| crystal | system | functional | remark | result |
|---|---|---|---|---|
| Ga-Zn-O in the amorphous phase (Ga:Zn at. ratio 1:1) | Zn atom (with a share of the trapped electrons; neighbours O at 2.03, 2.09 and 2.36 Å; nearest metal Zn at 2.40 Å; 2.82 Å from the defect) at an O vacancy holding one H (charge -1; as H on metal; the missing O was bonded to 2 Ga and 2 Zn; nearest metals Ga at 1.7 Å, Zn at 2.1 Å, Ga at 2.3 Å, Zn at 2.4 Å and Zn at 2.8 Å) | HSE06 ΔSCF on r²SCAN geometries | not checked against measurements; a learned potential made the glass; it may ionize in a larger cell; metals trap two of the electrons; without the cell's charged background, about 0.2 eV higher per unit of positive charge | Zn 2p core-level binding energy shift relative to the Zn average in the defect-free film -0.28 eV |
| subsurface O interstitial in N-terminated ε-TaN(10-11) | 1.2 × 10¹⁴ O atoms/cm², most stable position down to a depth of 2.15 Å | RPBE on rescaled rev-vdW-DF2 geometries | the same calculation in rev-vdW-DF2 missed its lab check on pure metals; metastable, as a structure with a displaced host atom lies lower | absorption energy (O referenced to gas-phase H₂O − H₂, negative = exothermic) 0.78 eV; energy referenced to oxygen adsorbed on the surface 2.75 eV |